Y3ZrO (Pm-3m, No. 221) by r2SCAN -> magnetization M 0.00 μB/atom
Ta9B8 (I-4m2, No. 119) by r2SCAN -> magnetization M 0.00 μB/atom
Y3Bi2Te (Immm, No. 71) by r2SCAN+rVV10 -> magnetization M 0.00 μB/atom
LiBeSb (P6_3mc, No. 186) by r2SCAN+rVV10 -> magnetization M 0.00 μB/atom